Computed values

crystal & symmetry & method & volume [A^3/atom] \\
\hline
Pd3Pt3Ag2 & P2/m & EAM (force field) & 15 \\